Computed values

orthorhombic Tl2BiTe3(103) (space group Immm, no. 71) was studied in RPBE, where its surface formation energy equals 0.06 J m-2.
Within r2SCAN meta-GGA, the (110) surface of Sc2CoIr5B2 (space group P4/mbm) is found to have an electron work function of 4.28 eV.
Within RPA, on RPBE's structures, orthorhombic Y3Ir3Al(001) (space group Cmcm, no. 63) is found to have a H adsorption energy (RPA) of -1.14 eV.
Within r2SCAN+rVV10, K2AgAs (space group Cmcm) is found to have a ρ of 3.74 g/cm^3, an energy relative to competing phases of -40 meV atom⁻¹ and an atomization energy per atom of 2.51 eV/atom.
Within HSEsol, monoclinic Zn8Ge8Sb15S (space group C2, no. 5) is found to have a calculated band gap of 0.00 eV.
triclinic Sr16Mn7HfMo8O48 (space group P-1, no. 2) was studied in r2SCAN+U, where its ρ equals 5.63 g/cm^3 and its energy relative to competing phases equals 4 meV atom⁻¹.
Within r2SCAN meta-GGA, the (0001) surface of Ti2AlC MAX phase (space group P63/mmc) (remark: on the Al side of (0001), with the saddle 0.07 eV below the gas) is found to have an E_a(H2O(g) dissociative adsorption, r2SCAN) of 0.00 eV.
Cu7S4 (space group Pnma) was studied in HSE06 hybrid DFT, where its heat of formation equals -0.27 eV/atom.